DFT results

ωB97X-D3(BJ) run on gaseous Ti(SH)2, name: bis(sulfanyl)titanium finished: Ti(center)–S(ligand) distance = 2.319 Å, S–Ti–S interatomic angle = 139 °